DFT results

Compound; Case; Method; Remark; Result
Si0.5Ge0.5(100) passivated with OH on the Si end and H on the Ge end of every dimer, switching sides from one dimer to the next in the row; "N atom (in N2, which has no bond to the surface; bonded to N; accepting an H bond from O; one of 2 alike) of reacted N2O (split into N2 (with no bond to the surface) and O (on Si)), adsorbed at an areal density of 0.82/nm²"; r2SCAN ΔSCF on r2SCAN+rVV10 geometries; "not checked against measurements; one random arrangement of the alloy; other products may be lower"; initial-state term of ΔE_B(N 1s) relative to N bonded to N in gaseous N2O 0.18 eV
Ru(0001)-(2×2) with 0.25 ML of O in hcp sites; "N atom (bonded to 2 C and Zr; one of 2 alike) of intact adsorbed ZrCp(NMe2)3, adsorbed at an areal density of 0.99/nm²"; r2SCAN ΔSCF on r2SCAN+rVV10 geometries; not checked against measurements; initial-state part of the N 1s shift (relative to N bonded to 2 C and Zr in gaseous ZrCp(NMe2)3, a mean over 3 such atoms, after adding the adsorbate-free surface's work function) 1.53 eV
RuAl(110) (clean surface); "N atom (in C11H22HfN3; bonded to 2 C and Hf; one of 2 alike) of reacted HfCp(NMe2)3 (split into C11H22HfN3 (on Al and Ru) and H (on Ru)), adsorbed at an areal density of 1.00/nm²"; r2SCAN ΔSCF on r2SCAN+rVV10 geometries; "not checked against measurements; other products may be lower"; initial-state part of the N 1s shift (relative to N bonded to 2 C and Hf in gaseous HfCp(NMe2)3, a mean over 3 such atoms, after adding the adsorbate-free surface's work function) 1.25 eV
clean Ir(111) surface; "N atom (in C6H18N3Ti; bonded to 2 C and Ti) of the adsorbed product of the step Ti(NMe2)4 → Ti(NMe2)3* + NMe2*, adsorbed at an areal density of 0.98/nm²"; r2SCAN ΔSCF on r2SCAN+rVV10 geometries; "not checked against measurements; the product may have lower forms"; initial-state part of the N 1s shift (relative to N bonded to 2 C and Ti in gaseous Ti(NMe2)4, after adding the adsorbate-free surface's work function) 2.28 eV